Simulation summary

Task: estimate the r2SCAN+rVV10 result for the reaction Si-N + HCl → Si-Cl + H-N of one molecule with one Si-N bond in amorphous SiOCN (hydrogen content 11 at.%, cell composition Si₄₀O₄₀N₁₈C₁₀H₁₄) (for one typical Si–N bond of length 1.81 Å, Si bound to 2 O and 2 N, departing N bound to 3 Si, Si–N–Si angles of 106° and 127° to this bond) (remark: not checked against measurements; the glass is a bond-switching model).
Answer: pre-reaction complex (PRC) formation energy from the free gas molecule and the empty glass host -0.08 eV